| Crystal | System | Method | Remark | Overall reaction energy, normalized per atom removed [eV] |
|---|---|---|---|---|
| fluorinated monoclinic HfO2(-111), with 18.3 F per nm² | reaction Hf* + 4 F* + 3 Si(CH3)3(OCH3)(g) → Hf vacancy + HfF(OCH3)3(g) + 3 SiF(CH3)3(g) at a top Hf atom (originally bonded to 6 F; already out on the surface, 6.3 Å from its lattice site), in a rebuilt form of the surface, 1.31 nm² cell | RPBE//r²SCAN+rVV10 | r2SCAN+rVV10 missed its lab check on which materials etch; the surface has many rebuilt forms, and lower ones may exist; the surface is metastable, as it has a lower form | 0.53 |